Calculated properties

Formula  Symmetry  Method  Remark  Enthalpy of formation [eV atom⁻¹]  lab value
Ba2BiTaO6  No. 148  SevenNet-l3i5 (machine-learned potential)  -  -2.54  -
Al3BSb2As2  No. 25  DFT-r2SCAN  doubtful: it includes the strain energy of another functional's geometry  -0.13  -
AuTlH4  No. 65  rev-vdW-DF2  -  0.35  -
Mn2PdAg3O6  C2/m  PBE+U  -  -1.16  -
Hf4PtZn  No. 12  DFT (LDA)  -  -0.49  -
WTiO4  No. 65  DFT-PBEsol  -  -2.52  -
Ta2V2TiC5  I4/mmm  DFT-PBEsol  -  -0.62  -
Cd2AsCl  No. 187  DFT (LDA)  -  -0.30  -
Pb2Sn3C5  No. 5  MACE-MPA-0 (machine-learned potential)  -  1.02  -
ReTe2  Pa-3  DFT-r2SCAN  doubtful: it includes the strain energy of another functional's geometry  0.19  -
NbCoAl2  No. 119  DFT-PBE  doubtful: it includes the strain energy of another functional's geometry  -0.22  -
Nd12Mn6Ga  No. 204  DFT-PBE  -  0.14  -
LuIn2Ga  No. 123  SevenNet-0 (machine-learned potential)  -  -0.38  -
Sb5Al3P4As4  No. 1  DFT-PBEsol  -  -0.06  -
tantalum mononitride  No. 186  DFT-r2SCAN  -  -0.90  TaN (phase not stated): formation enthalpy = -58.2 kcal/mol, or -1.26 eV/atom (298 K)
ZrSiS4  No. 166  PET-OMat-S (machine-learned potential)  -  -0.50  -
Ca2FeNi3O8  No. 7  PBE+U  -  -1.81  -
Ti2V2Si3Pd  Pmmm  DFT-PBE  -  -0.47  -
AlTaO2Se2  Cmmm  DFT-PBEsol  -  -1.52  -
Pt4SiGe  No. 187  DFT-PBE  doubtful: it includes the strain energy of another functional's geometry  -0.30  -
SnZnS2  Pm  PET-MAD-S 1.6 (machine-learned potential)  doubtful: it includes the strain energy of another functional's geometry  -0.57  -
SnSrHf2O6  No. 38  DFT-PBE  doubtful: it includes the strain energy of another functional's geometry  -2.86  -
ScNbB2  No. 26  DFT-PBEsol  -  -0.65  -
SrAu2O4  No. 88  DFT-r2SCAN  doubtful  -1.28  -